Relaxed structures from a DFT study of one H2 molecule on free-standing monolayer 1H-MoSe2 with O in place of one Se of the upper face

They can include metastable forms, forms that only their symmetry keeps from distorting, and reference structures, such as a clean host or a free molecule. Many lattices were held, and may come from another functional. Learned potentials proposed many of the starting structures, and made any amorphous part.

A sheet (2 H, 27 Mo, 1 O and 53 Se atoms), relaxed in r2SCAN+rVV10:
83
Lattice="14.8841 8.5933 0 -14.8841 8.5933 0 0 0 17" pbc="T T F"
Se 0.004 17.18 5.512
Se -1.659 2.848 5.727
Se 1.667 2.848 5.726
Se -11.576 8.599 5.726
Se 11.584 8.599 5.726
Se -1.637 14.312 5.726
Se 1.645 14.312 5.725
Se -6.611 5.724 5.786
Se -3.305 5.717 5.78
Se 0.004 5.726 5.761
Se 3.313 5.717 5.779
Se 6.619 5.724 5.786
Se -8.268 8.589 5.779
Se -4.957 8.586 5.792
Se -1.652 8.585 5.785
Se 1.66 8.585 5.785
Se 4.966 8.586 5.792
Se 8.276 8.589 5.78
Se -6.609 11.449 5.785
Se 0.004 11.443 5.767
Se 6.618 11.449 5.786
Se -9.912 11.454 5.767
Se -3.299 11.451 5.779
Se 3.308 11.451 5.779
Se 9.92 11.454 5.768
Se -4.962 14.312 5.76
Se 4.97 14.312 5.761
Mo -13.328 9.482 7.317
Mo 13.336 9.482 7.317
Mo 0.004 15.387 7.316
Mo -3.294 3.787 7.42
Mo 0.004 3.787 7.387
Mo 3.302 3.787 7.419
Mo -8.277 6.679 7.435
Mo -4.955 6.67 7.446
Mo -1.646 6.665 7.435
Mo 1.654 6.664 7.435
Mo 4.963 6.67 7.446
Mo 8.285 6.679 7.435
Mo -9.945 9.545 7.419
Mo -6.618 9.541 7.445
Mo -3.3 9.546 7.445
Mo 0.004 9.543 7.44
Mo 3.308 9.546 7.445
Mo 6.626 9.541 7.446
Mo 9.953 9.545 7.42
Mo -8.267 12.404 7.44
Mo -4.949 12.414 7.435
Mo -1.633 12.426 7.418
Mo 1.641 12.426 7.418
Mo 4.957 12.414 7.435
Mo 8.275 12.404 7.441
Mo -3.282 15.282 7.387
Mo 3.29 15.282 7.386
O 0.004 17.18 8.351
Se -1.607 2.764 9.036
Se 1.615 2.764 9.036
Se -11.675 8.595 9.035
Se 11.683 8.595 9.036
Se -1.59 14.399 9.035
Se 1.599 14.399 9.034
Se -6.62 5.723 9.099
Se -3.292 5.692 9.092
Se 0.004 5.678 9.078
Se 3.3 5.691 9.091
Se 6.628 5.722 9.099
Se -8.297 8.591 9.091
Se -4.957 8.586 9.103
Se -1.646 8.578 9.098
Se 1.655 8.578 9.098
Se 4.965 8.586 9.103
Se 8.305 8.59 9.092
Se -9.936 11.44 9.088
Se 9.944 11.44 9.089
Se -6.606 11.457 9.099
Se -3.283 11.475 9.091
Se 0.004 11.471 9.088
Se 3.291 11.476 9.091
Se 6.614 11.457 9.099
Se -4.92 14.336 9.077
Se 4.928 14.337 9.077
H -14.829 8.593 10.749
H -14.736 8.559 11.488

A sheet (2 H, 27 Mo, 1 O and 53 Se atoms), relaxed in r2SCAN+rVV10:
83
Lattice="14.8841 8.5933 0 -14.8841 8.5933 0 0 0 17" pbc="T T F"
Se 0.003 0.004 5.515
Se -1.659 2.859 5.728
Se 1.667 2.859 5.728
Se -11.577 8.61 5.728
Se 11.584 8.611 5.728
Se -1.637 14.323 5.728
Se 1.644 14.324 5.728
Se -4.963 2.873 5.769
Se 4.972 2.873 5.768
Se -9.914 5.731 5.761
Se -6.611 5.736 5.786
Se -3.305 5.729 5.78
Se 0.004 5.738 5.761
Se 3.313 5.729 5.78
Se 6.619 5.736 5.786
Se 9.923 5.732 5.761
Se -8.268 8.602 5.78
Se -4.957 8.598 5.793
Se -1.651 8.597 5.786
Se 1.661 8.596 5.786
Se 4.966 8.598 5.793
Se 8.276 8.602 5.78
Se -6.609 11.461 5.786
Se -3.299 11.463 5.78
Se 0.005 11.454 5.768
Se 3.307 11.463 5.78
Se 6.618 11.462 5.786
Mo -1.549 0.9 7.319
Mo 1.556 0.9 7.319
Mo 0.004 15.398 7.32
Mo -6.609 3.823 7.441
Mo -3.294 3.799 7.42
Mo 0.004 3.798 7.388
Mo 3.302 3.799 7.42
Mo 6.618 3.823 7.441
Mo -11.594 6.701 7.388
Mo -8.277 6.692 7.436
Mo -4.955 6.683 7.447
Mo -1.646 6.676 7.436
Mo 1.655 6.676 7.436
Mo 4.963 6.682 7.447
Mo 8.285 6.691 7.435
Mo 11.602 6.701 7.388
Mo -9.945 9.557 7.42
Mo -6.617 9.553 7.446
Mo -3.3 9.558 7.446
Mo 0.005 9.554 7.441
Mo 3.308 9.557 7.447
Mo 6.626 9.554 7.446
Mo 9.953 9.557 7.42
Mo -4.949 12.426 7.435
Mo -1.633 12.437 7.42
Mo 1.641 12.437 7.42
Mo 4.957 12.426 7.435
O 0.004 0.004 8.354
Se -1.607 2.776 9.037
Se 1.615 2.775 9.037
Se -11.675 8.607 9.037
Se 11.682 8.607 9.037
Se -1.591 14.409 9.037
Se 1.599 14.41 9.037
Se -4.94 2.859 9.089
Se 4.948 2.859 9.089
Se -6.62 5.735 9.099
Se -3.292 5.704 9.092
Se 0.004 5.69 9.079
Se 3.3 5.703 9.092
Se 6.628 5.735 9.099
Se -9.956 5.755 9.078
Se 9.964 5.755 9.078
Se -8.296 8.603 9.092
Se -4.957 8.598 9.104
Se -1.646 8.589 9.099
Se 1.655 8.589 9.1
Se 4.966 8.598 9.104
Se 8.305 8.603 9.092
Se -6.605 11.469 9.099
Se -3.284 11.487 9.092
Se 0.004 11.482 9.089
Se 3.292 11.487 9.092
Se 6.614 11.47 9.099
H -0.049 17.127 10.753
H -0.088 16.986 11.485
